Formula  Symmetry  Case  Functional  Result  experiment
γ-magnesium orthosilicate  -  -1.5% uniaxial strain along [111]  DFT-PBEsol  lowest optical phonon at the zone centre (negative if imaginary) 202.3 cm⁻¹; mean lattice thermal conductivity at 300 K 33.92 W/(m K); lattice thermal conductivity across the c axis at 300 K 33.70 W/(m K); lattice thermal conductivity along the c axis at 300 K 34.38 W/(m K); mean lattice thermal conductivity at 300 K with a single isotope of each element 34.98 W/(m K)  unstrained Mg2SiO4 (forsterite, Pnma): thermal conductivity 3.3 W/(m K) (ceramic), thermal conductivity 3 W/(m K) (ceramic, 298 K), thermal conductivity 3.35 W/(m K) (298 K, substrate ceramic)
Ge3Si2  R-3m  +1.5% biaxial strain in the (0001) plane  Tersoff (force field)  lowest optical phonon at the zone centre (negative if imaginary) 67.60 cm⁻¹  -
ZrNb2AlC2  P63/mmc  -  DFT-PBEsol  lowest optical phonon at the zone centre (negative if imaginary) 67.54 cm⁻¹; resistivity from phonons at 300 K (in the basal plane) 13.13 μΩ cm; resistivity from phonons at 300 K (along c) 62.96 μΩ cm; electron-phonon coupling constant λ 0.236; electrons' mean free path at 300 K 11.68 nm  -
LiHg2TlSe2S2  C2, #5  -  DFT-r2SCAN  lowest optical phonon at the zone centre (negative if imaginary) 26.59 cm⁻¹  -